We ran r²SCAN+rVV10 on Pb2(CO3)F2 (Cm) and found that its volume is 14.3 Å³/atom.
When orthorhombic KPdBi (Cmcm, #63) is calculated with r²SCAN+rVV10, the volume is 27.4 Å³/atom.